Within HSE06 hybrid DFT, SmHO2 in P21/m is found to have a largest local spin magnetic moment μ_spin of 4.896 μ_B.
Ba3Hg4Ge2 in C2/m was studied in r2SCAN meta-GGA, where its E_form equals -0.59 eV atom⁻¹.